Simulation summary

Crystal	Space group	Case	Method	Result	measured
Ca2Pd6Si (0001)	R-3m	-	LDA	surface energy per unit area 1.54 J m⁻²	-
CoAl	Imma	NSP calculation	r2SCAN	density 6.15 g/cm3; atomization energy per atom 4.44 eV per atom; total density of states (TDOS) at E_F 0.777 per eV per atom	CoAl (B2, Pm-3m): density = 6.14 g/cm³ (from lattice parameters)
Li2CoNiAl4	P4/mmm	-	PBEsol	shear modulus 60 GPa; elastic modulus 145 GPa	-
B19 MoIr	Pmma	(100) surface	r2SCAN	vacuum work function 4.81 eV	-
Mo2BC	Cmcm	-	PBEsol	magnetization M 0.00 μ_B/atom	-
ZrMnFe	Imma	-	r2SCAN	largest atomic magnetic moment 2.85 μ_B; saturation magnetic polarisation J_s 0.92 T; magnitude of the spin polarisation P at the Fermi energy 20 %; ferromagnetic stabilization energy relative to the lowest competing magnetic order 32 meV per magnetic atom	-
NaZnInSeS2	R3m	-	HSE06	theoretical band-gap energy 2.30 eV	-
ordered WGe1.5Si0.5 (001)	P-4m2	slab: large	r2SCAN	ΔE_H* (r2SCAN) -0.24 eV; ΔE_Cl* (r2SCAN) -0.86 eV; hydrogen adsorption energy minus chlorine adsorption energy with the r2SCAN meta-GGA functional 0.62 eV	-
RbMgBi	P4/nmm	start: r²SCAN	GW (G0W0@r²SCAN)	theoretical band-gap energy 1.22 eV	-
Sc6Hg2B10Bi	P3m1	-	PBEsol	enthalpy of formation -0.74 eV per atom	-
ordered Hf0.5Zr0.5O2 (1-11)	P-1	-	r2SCAN	NH3 adsorption energy (ΔE_ads) at a cationic metal or metalloid center -1.19 eV	-
YNbO4	I41/amd	-	r2SCAN	surface energy weighted by Wulff facet area fractions 0.76 J m⁻²; Wulff shape flatness 1; elongation of the Wulff shape 1.37; energy of formation of a 5 nm nanocrystal -3.254 eV per atom	-